Computed values

| formula | space group | functional | total spin magnetisation (μ₀M_spin) [T] | expt. |
|---|---|---|---|---|
| tetragonal Al4NiFe3 | P4/mmm | r2SCAN + SOC | 0.27 | - |
| cubic Co5CuTe8 | F-43m | r2SCAN + SOC | 0.07 | - |
| tetragonal Cu3Ba2O4F2 | I4/mmm | r2SCAN + SOC | 0.07 | - |
| cubic SnFe4Hf | F-43m | r2SCAN + SOC | 1.26 | - |
| Sc2Fe3Cu | P63/mmc | r2SCAN + SOC | 0.74 | - |
| CuInCr4Te8 | F-43m | r2SCAN + SOC | 0.37 | - |
| hexagonal MnCaGe3 | P63/mmc | r2SCAN + SOC | 0.32 | - |
| γ′-GaNi3 | - | r2SCAN + SOC | 0.26 | GaNi3 (Pm-3m): saturation moment per atom = 0.029 μB (doped with 0.1 at.% Fe; printed per Fe atom, magnetization) |
| tetragonal Sn2Ni9Fe | P4/mmm | r2SCAN + SOC | 0.49 | - |
| orthorhombic Ni3Co3Ti2 | Pmmm | r2SCAN + SOC | 0.34 | - |
| tetragonal Fe8V4La | I4/mmm | r2SCAN + SOC | 0.70 | - |
| rhombohedral BaEu2P2O8 | R-3m | r2SCAN + SOC | 0.94 | - |